With r²SCAN, we obtain for Ti5In2Bi [I4/mmm] an average Bader volume per Ti atom of 14.7 Å³, an average Bader volume per In atom of 24.4 Å³ and an average Bader volume per Bi atom of 29.6 Å³.
Calculations on Ba2CaMg3F12 [R-3m] with r²SCAN yield an average Bader volume per Ba atom of 25.3 Å³, an average Bader volume per Ca atom of 12.3 Å³, an average Bader volume per Mg atom of 4.3 Å³ and an average Bader volume per F atom of 14.4 Å³.
Calculations on Mg3RhZn [Pmmn] with r²SCAN yield an average Bader volume per Mg atom of 7.2 Å³, an average Bader volume per Rh atom of 37.7 Å³ and an average Bader volume per Zn atom of 31.1 Å³.
Calculations on C7H7FN2S [P21/c] with r2SCAN+rVV10 yield an average Bader volume per C atom of 10.1 Å³, an average Bader volume per H atom of 4.9 Å³, an average Bader volume per N atom of 15.1 Å³, an average Bader volume per S atom of 31.1 Å³ and an average Bader volume per F atom of 15.7 Å³.